Calculations on C$_{10}$Mn$_{2}$O$_{10}$Zn (space group P$\bar{1}$) with r²SCAN+rVV10 yield a crystallographic density D$_{x}$ of 2.317 g cm⁻³, an average nearest-neighbor distance ⟨d$_{NN}$⟩ of 1.259 Å, a unit cell dimension a of 6.069 Å, a unit-cell parameter b of 6.088 Å, a c-axis lattice parameter of 8.992 Å and a mean distance between the zinc site and the 2 closest atoms of 2.421 Å.
With r²SCAN, we obtain for Zr2IrRu3 (space group R-3m) a crystallographic density D$_{x}$ of 11.37 g cm⁻³, an average nearest-neighbor distance ⟨d$_{NN}$⟩ of 2.729 Å, a unit cell dimension a of 5.140 Å, a c-axis lattice parameter of 12.99 Å and a mean distance between the ruthenium site and the 6 closest atoms of 2.588 Å.
With r²SCAN+D3(BJ), we obtain for Hf$_{2}$S$_{8}$SnZr (space group P$\bar{1}$) (ordered P$\bar{1}$ structure) a crystallographic density D$_{x}$ of 5.031 g cm⁻³, an average nearest-neighbor distance ⟨d$_{NN}$⟩ of 2.534 Å, a unit cell dimension a of 6.956 Å, a unit-cell parameter b of 7.279 Å and a c-axis lattice parameter of 11.29 Å.
Calculations on InN$_{4}$TiZr$_{4}$ (space group Cm) with r²SCAN yield a crystallographic density D$_{x}$ of 6.799 g cm⁻³, an average nearest-neighbor distance ⟨d$_{NN}$⟩ of 2.205 Å, a unit cell dimension a of 13.64 Å, a unit-cell parameter b of 3.259 Å, a c-axis lattice parameter of 6.614 Å and a ∠(a, c) of the conventional cell of 104.1 °.
With r²SCAN, we obtain for AsRh$_{3}$Zn$_{2}$ (space group P$\bar{3}$m1) a crystallographic density D$_{x}$ of 10.44 g cm⁻³, an average nearest-neighbor distance ⟨d$_{NN}$⟩ of 2.569 Å, a unit cell dimension a of 4.258 Å, a c-axis lattice parameter of 5.212 Å and a mean distance between the arsenic site and the 8 closest atoms of 2.586 Å.
Calculations on InMn$_{2}$Rh$_{3}$ (space group P4/mmm) with r²SCAN yield a crystallographic density D$_{x}$ of 9.941 g cm⁻³, an average nearest-neighbor distance ⟨d$_{NN}$⟩ of 2.664 Å, a unit cell dimension a of 3.095 Å, a c-axis lattice parameter of 9.303 Å and a mean distance between the indium site and the 14 closest atoms of 2.912 Å.
When TiS2 (P-3m1) is measured, the density is 3.22 g/cm³ (approximate) and a = 3.41, c = 5.69 Å (trigonal C6, 298 K). With r²SCAN+D3(BJ), we obtain for 1T-TiS2 (space group P-3m1) a crystallographic density D$_{x}$ of 3.261 g cm⁻³, an average nearest-neighbor distance ⟨d$_{NN}$⟩ of 2.416 Å, a unit cell dimension a of 3.404 Å, a c-axis lattice parameter of 5.683 Å and a mean distance between the titanium site and the 6 closest atoms of 2.416 Å.
With r²SCAN, we obtain for Lu2Sc6SbAs7 (space group Imm2) a crystallographic density D$_{x}$ of 6.025 g cm⁻³, an average nearest-neighbor distance ⟨d$_{NN}$⟩ of 2.751 Å, a unit cell dimension a of 7.917 Å, a unit-cell parameter b of 11.16 Å, a c-axis lattice parameter of 7.901 Å and a mean distance between the lutetium site and the 6 closest atoms of 2.828 Å.
Calculations on SrCd3Al2 (space group P6/mmm) with r²SCAN yield a crystallographic density D$_{x}$ of 5.639 g cm⁻³, an average nearest-neighbor distance ⟨d$_{NN}$⟩ of 2.940 Å, a unit cell dimension a of 6.042 Å, a c-axis lattice parameter of 4.459 Å and a mean distance between the cadmium site and the 8 closest atoms of 2.926 Å.
Calculations on C$_{7}$Mo$_{2}$Ta$_{3}$V$_{2}$ (space group R3m) with r²SCAN yield a crystallographic density D$_{x}$ of 10.56 g cm⁻³, an average nearest-neighbor distance ⟨d$_{NN}$⟩ of 2.162 Å, a unit cell dimension a of 3.087 Å, a c-axis lattice parameter of 52.64 Å and a mean distance between the molybdenum site and the 6 closest atoms of 2.188 Å.
Experiment gives YFeO3 (perovskite, Pnma) a density of 5.667 g/cm³ (from unit-cell volume). With r²SCAN, we obtain for yttrium orthoferrite (YFeO$_{3}$) (space group R$\bar{3}$c) a crystallographic density D$_{x}$ of 5.631 g cm⁻³, an average nearest-neighbor distance ⟨d$_{NN}$⟩ of 2.040 Å, a unit cell dimension a of 5.504 Å, a c-axis lattice parameter of 13.00 Å and a mean distance between the yttrium site and the 3 closest atoms of 2.203 Å.
Calculations on Mo$_{2}$O$_{7}$Y$_{2}$ pyrochlore (+1% (001) biaxial strain) with r²SCAN yield a crystallographic density D$_{x}$ of 5.830 g cm⁻³, an average nearest-neighbor distance ⟨d$_{NN}$⟩ of 2.086 Å, a minimum distance from O to its nearest neighbors of 2.030 Å, a longest O–neighbour distance in the first coordination sphere of 2.234 Å and a strain perpendicular to the (001) plane of -0.808 %.